Simulation summary

the (11$\bar{2}$0) BaRhAg$_2$In$_4$ surface (No. 166) (4.6 Å slab) was studied in hybrid DFT (HSE06), where its WF equals 3.51 eV.

Within DFT-PBEsol, the (1 1 0) TiRuCoGe surface (No. 216) (8.4 Å slab) is found to have a WF of 4.44 eV.

Within DFT-PBEsol, Ba$_3$Ca$_3$AsP$_5$ (No. 146) is found to have a calculated band gap of 0.18 eV.

Rb$_2$SnBr$_5$Cl (No. 107) was studied in DFT-PBEsol, where its volume equals 32.7 Å^3/atom.

Within DFT (r2SCAN), Zn$_6$Cd$_2$SeTe$_7$ (No. 25) is found to have a directionally averaged hole effective mass (harmonic mean) of 0.238 m_e, a median energy of optical transitions of 4.819 eV and a mixing enthalpy with respect to Pmm2 Zn$_8$SeTe$_7$ and Pmm2 Cd$_8$SeTe$_7$ of 26.40 meV atom⁻¹.

Within DFT-PBEsol, Rb$_2$AgFeF$_6$ (No. 225) (remark: not the ground state) is found to have a largest single-site spin moment (m$_{max}$) of 4.073 μB.

Within MS0, Cr$_2$As (No. 129) (remark: doubtful) is found to have a magnetization M of 0.19 μ_B/atom.

The (11-20) surface of MoGeO2 (R-3m) (8.4 Å film) was studied in r2SCAN+rVV10, where its density of states within about 0.2 eV of the Fermi energy equals 0.278 states/eV per atom.

A neutral Ir-site vacancy in CrIrPt$_2$ (No. 123) (32-atom supercell) was studied in DFT-PBEsol, where its density of states within about 0.4 eV of the Fermi energy equals 0.991 states/eV per atom, its degree of spin polarisation around E$_F$ equals 52.21 %, its net μ$_{spin}$ per cell equals 17.22 μB and its largest single-site spin moment (m$_{max}$) equals 2.423 μB.

A neutral O interstitial in Na2YAgI6 (R3) (30-atom cell, from the pure elements) was studied in hybrid DFT (HSE06) (remark: doubtful: it includes the strain energy of another functional's geometry), where its E$_f$ equals -0.35 eV.

Within r2SCAN+SOC, substitutional Au on the Hf site (15-fold site) in Hf$_5$Ge$_3$ (No. 193) (sublattice concentration 1/20) (remark: doubtful: it includes the strain energy of another functional's geometry) is found to have a substitutional energy of 1.54 eV.

Within DFT-PBEsol, Pu (No. 70) is found to have a density of states within about 0.2 eV of the Fermi energy of 1.984 states/eV per atom and an average electron speed at the Fermi level of 2.512 10⁵ m/s.

MnFe$_7$ (No. 65) was studied in DFT-PBEsol, where its lowest zone-center optical phonon frequency (negative if imaginary) equals 58.80 cm^-1.

the (1 0 1) InGaTe$_2$ surface (No. 140) (10.4 Å slab) was studied in hybrid DFT (HSE06), where its calculated band gap equals 0.26 eV.

The (110) surface of Hf2MoPd (P4/mmm) (4.7 Å film) was studied in r2SCAN+SOC, where its WF equals 4.18 eV.

Substitutional P on the O site in alpha-cristobalite GeO$_2$ (No. 92) (sublattice concentration 1/16) was studied in vdW-DF-cx, where its net μ$_{spin}$ per cell equals 1 μB and its largest single-site spin moment (m$_{max}$) equals 0.774 μB.

Within r2SCAN+SOC, SrNiGe$_3$ (No. 107) is found to have a density of states within about 0.4 eV of the Fermi energy of 0.324 states/eV per atom.

Within DFT (r2SCAN), a neutral K-site vacancy (6-fold site) in K$_2$SnSe$_3$ (No. 2) (36-atom cell, chemical potentials of the pure elements) is found to have an E$_f$ of 3.83 eV.

the (0001) Ir surface (No. 194) (6.6 Å slab) was studied in MEAM (force field), where its γ$_{surf}$ equals 2.82 J/m^2.

A neutral Se-on-Sn antisite defect in Ca$_2$SnSe$_4$ (No. 65) (28-atom supercell) was studied in DFT (r2SCAN), where its average outward displacement of the defect's nearest neighbors equals -0.036 Å and its maximum host-atom displacement equals 0.051 Å.

MgCrO$_3$ (No. 148) was studied in MACE-MPA-0 (machine-learned potential), where its bulk modulus B$_0$ equals 160 GPa.

NiCu$_3$ (No. 123) was studied in hybrid DFT (HSE06), where its density of states within about 0.4 eV of the Fermi energy equals 0.345 states/eV per atom.

Substitutional Zr on the Ti site in Heusler TiCu$_2$Al (sublattice concentration 1/8) was studied in N12, where its density of states within about 0.4 eV of the Fermi energy equals 0.483 states/eV per atom.

Sb substituting for S (site 1 of 2) in a sheet of TiS2I2 (1 in 12) was studied in DFT-PBEsol, where its substitutional energy equals 1.59 eV.

A neutral S-on-Hf antisite (next to 4 S and 2 Se) in Hf2VS3Se3 (P1) (36-atom cell, from the pure elements) was studied in r2SCAN+D3(BJ) (remark: doubtful: it includes the strain energy of another functional's geometry), where its E$_f$ equals 6.04 eV.

Within hybrid DFT (HSE06), a film with its surfaces parallel to the (10$\bar{1}$0) planes of Y$_3$Rh$_2$Au$_3$ (around 12 Å in thickness, indices relative to the ordered structure's axes, outermost Rh exchanged for Pd) is found to have a WF of 3.37 eV.

Bi$_2$S$_3$ (No. 167) was studied in DFT (LDA), where its ΔE$_f$ equals -0.34 eV per atom. Experiment gives Bi2S3 (orthorhombic, Pnma) a formation enthalpy of -143.1 kJ/mol (298 K).

Within PET-OMat-S (machine-learned potential), Ta$_4$NbV$_2$ (No. 11) is found to have a bulk modulus B$_0$ of 177 GPa.

Cd4ZnSe4S (P1) was studied in hybrid DFT (HSE06), where its average nearest-neighbor distance around Se (CN = 4) equals 2.622 Å.

Within MACE-MPA-0 (machine-learned potential), Zr$_3$Ti$_3$NbN$_7$ (No. 160) is found to have a bulk modulus B$_0$ of 264 GPa.

Fe substituting for Mo (15-fold site) in Mo4Ni3 (Cmmm) (1 in 16) was studied in DFT (r2SCAN), where its substitutional energy equals 0.23 eV.

Within hybrid DFT (HSE06), the (11$\bar{2}$0) SrIrCuZn surface (No. 160) (6.4 Å slab) (remark: doubtful: it includes the strain energy of another functional's geometry) is found to have a γ$_{surf}$ of 1.04 J/m^2.